Task: estimate the r²SCAN+rVV10 result for cubic AlP(110) with a Heusler Co2MnGe(110) overlayer (remark: this method failed a lab check: work of separation).
Answer: ideal work of separation 2.47 J/m^2

Task: estimate the r²SCAN+rVV10 result for rhombohedral MgPdF6(01-12) with a cubic BAs(110) overlayer.
Answer: ideal work of separation 1.80 J/m^2, minimum atom–atom distance between film and substrate 1.37 Å and interfacial dipole -2.80 eV

Task: estimate the r²SCAN+rVV10 result for cubic SrTiO3(110) with a rhombohedral PrAlO3(10-14) overlayer.
Answer: ideal work of separation 3.29 J/m^2, minimum atom–atom distance between film and substrate 1.90 Å and interfacial dipole 0.373 eV

Task: estimate the r²SCAN+rVV10 result for trigonal TiTe2(0001) with a cubic LuMg(111) overlayer.
Answer: ideal work of separation 1.59 J/m^2, minimum atom–atom distance between film and substrate 2.82 Å and Φ(LuMg) − Φ(TiTe2) -2.12 eV

Task: estimate the r²SCAN+rVV10 result for P63mc Ru7B3(0001) on Fm-3m CaF2(111) (remark: this method failed a lab check: work of separation).
Answer: ideal work of separation 1.09 J/m^2

Task: estimate the r²SCAN+rVV10 result for trigonal Te(10-10) with a cubic InSb(100) overlayer.
Answer: ideal work of separation 0.460 J/m^2, minimum atom–atom distance between film and substrate 2.87 Å and interfacial dipole -0.0814 eV

Task: estimate the r²SCAN+rVV10 result for chalcopyrite CaGeN2(100) with an orthorhombic Co2Si(100) overlayer (remark: this method failed a lab check: work of separation).
Answer: ideal work of separation 3.57 J/m^2

Task: estimate the r²SCAN+rVV10 result for cubic GaAs(111)B with a rhombohedral Ba2PCl(0001) overlayer.
Answer: ideal work of separation 0.286 J/m^2, minimum atom–atom distance between film and substrate 2.39 Å and interfacial dipole -0.841 eV

Q: What does r²SCAN+rVV10 give for Pt(111) on LiYF4(112) (scheelite structure) (remark: this method failed a lab check: a work of adhesion's change between two substrates)?
A: The ideal work of separation is 0.490 J/m^2, the work of adhesion (capped at twice the metal surface energy) is 0.491 J/m^2 and the Young contact angle θ_Y is 140 deg.

Q: What does r²SCAN+rVV10 give for tetragonal SnO(001) with a δ-NbN(100) overlayer (remark: this method failed a lab check: work of separation)?
A: The ideal work of separation is 0.525 J/m^2.

Task: estimate the r²SCAN+rVV10 result for c-BN(110) with a X1-La2SiO5(100) overlayer.
Answer: ideal work of separation 1.17 J/m^2, minimum atom–atom distance between film and substrate 1.47 Å and interfacial dipole -2.78 eV

Q: What does r²SCAN+rVV10 give for anti-ThCr2Si2-type Gd2BiO2(101) with a fcc Al(110) overlayer?
A: The ideal work of separation is 1.16 J/m^2, the minimum atom–atom distance between film and substrate is 1.79 Å and the Φ(Al) − Φ(Gd2BiO2) is 2.11 eV.

Task: estimate the r²SCAN+rVV10 result for rhombohedral LaCuO2(01-12) with a rhombohedral SmSI(0001) overlayer.
Answer: ideal work of separation 0.288 J/m^2, minimum atom–atom distance between film and substrate 3.48 Å and interfacial dipole -0.192 eV

Task: estimate the r²SCAN+rVV10 result for Im-3m Mo(111) on P4/nmm WO3(001) (remark: this method failed a lab check: work of separation).
Answer: ideal work of separation 2.00 J/m^2

Task: estimate the r²SCAN+rVV10 result for Pna21 BiInO3(010) on Pm-3m BaSnO3(110), fit 2.
Answer: ideal work of separation 2.58 J/m^2, minimum atom–atom distance between film and substrate 2.09 Å and interfacial dipole -0.0817 eV

Task: estimate the r²SCAN+rVV10 result for rhombohedral Bi2Te3(0001) with a tetragonal GeO2(101) overlayer.
Answer: ideal work of separation 0.278 J/m^2, minimum atom–atom distance between film and substrate 3.13 Å and interfacial dipole 0.389 eV

Task: estimate the r²SCAN+rVV10 result for cubic CoSi2(110) with a rutile IrO2(110) overlayer.
Answer: ideal work of separation 3.10 J/m^2, minimum atom–atom distance between film and substrate 1.77 Å and Φ(IrO2) − Φ(CoSi2) 0.999 eV

Q: What does r²SCAN+rVV10 give for trigonal B2O3(01-11) with a δ-NbN(100) overlayer (remark: this method failed a lab check: work of separation)?
A: The ideal work of separation is 0.546 J/m^2.

Q: What does r²SCAN+rVV10 give for cubic MgAu(110) with a cubic MgAg(110) overlayer?
A: The ideal work of separation is 2.20 J/m^2, the minimum atom–atom distance between film and substrate is 2.77 Å and the Φ(MgAg) − Φ(MgAu) is 0.0123 eV.

Task: estimate the r²SCAN+rVV10 result for tetragonal InGaP2(112) [zincblende (110)] with a tetragonal InGaSb2(100) [zincblende (110)] overlayer.
Answer: ideal work of separation 0.821 J/m^2, minimum atom–atom distance between film and substrate 2.29 Å and interfacial dipole -0.513 eV

Task: estimate the r²SCAN+rVV10 result for Pnma LaInO3(100) on P4mm BaTiO3(110).
Answer: ideal work of separation 2.63 J/m^2, minimum atom–atom distance between film and substrate 1.98 Å and interfacial dipole -0.186 eV

Task: estimate the r²SCAN+rVV10 result for I-42d MgGeP2(001) on P21/c Ca3WO6(001).
Answer: ideal work of separation 1.41 J/m^2, minimum atom–atom distance between film and substrate 1.70 Å and interfacial dipole 2.74 eV

Task: estimate the r²SCAN+rVV10 result for tetragonal Y2BiO2(001) with a hexagonal Zn(0001) overlayer, lattice match 3.
Answer: ideal work of separation 2.12 J/m^2, minimum atom–atom distance between film and substrate 2.95 Å and Φ(Zn) − Φ(Y2BiO2) 0.267 eV

Task: estimate the r²SCAN+rVV10 result for half-Heusler NdPdBi(110) with a cubic SrTe(100) overlayer, lattice match 2.
Answer: ideal work of separation 0.663 J/m^2, minimum atom–atom distance between film and substrate 3.16 Å and interfacial dipole -0.383 eV